{"compound": "FePd9Ag2", "space_group": "P4/mmm", "system": "neutral Pd-on-Ag antisite, 24-atom cell", "method": "DFT-r2SCAN", "near-Fermi-level density of states (DOS, window half-width ≈ 0.4 eV) [states/eV per atom]": 0.888, "spin polarisation in the vicinity of the Fermi level [%]": -27.14, "net μ_spin per cell [μB]": 12.09, "maximum spin magnetic moment on a single atom [μB]": 3.619}